Simulation summary

formula & space group & system & theory & remark & result \\
\hline
CuAu-I-type PtMn & - & Al replacing Pt, 1 in 16 & GGA-PBEsol & doubtful: the run may have ended in a false, metastable or unconverged electronic or spin state & density of states within about 0.4 eV of the Fermi energy 0.549 states/eV per atom; largest on-site spin moment 3.471 Bohr magnetons \\
CoCrO₄(110) surface & Cmcm, no. 63 & 8.9 Å film & r²SCAN+rVV10 & - & E_vac − E_CBM 4.65 eV \\
YTl₂BiS₄ & P2/m, no. 10 & neutral Bi-on-Tl antisite defect (site 1 of 2), 32-atom cell, from the pure elements & DFT-LDA & doubtful: it includes the strain energy of another functional's geometry & formation enthalpy 1.62 eV \\
La₂Ir₄AsP₃ & P-4m2, no. 115 & Ge replacing As, 1 in 4 & PET-MAD-S 1.6 (machine-learned potential) & - & substitutional energy 0.09 eV \\